At the WC level, a (001) thin film of IrCoSi2 (t ≈ 9 Å, outermost Ir atoms replaced with Pt) shows an average DOS within approximately ±0.2 eV of the Fermi level of 0.430 states/eV per atom.
At the WC level, the (0001) surface of Re (space group P63/mmc) (15.7 Å film) shows an average DOS within approximately ±0.2 eV of the Fermi level of 0.637 states/eV per atom.